Simulation summary

Task: estimate the rVV10 result for the (11-20) surface of RuIr [P-6m2] (5.5 Å film).
Answer: density of states within about 0.2 eV of the Fermi energy 1.699 states/eV per atom

Q: What does DFT (PBEsol) give for Si4GeC3 [P-43m]?
A: The cell volume per atom is 12.7 Å^3/atom.

Q: What does DFT (PBEsol) give for monoclinic Si₂C [Pm]?
A: The cell volume per atom is 13.1 Å^3/atom.

Q: What does DFT (r2SCAN) give for the (010) surface of ZrPtSi [Pnma] (7.8 Å film)?
A: The work function is 4.48 eV.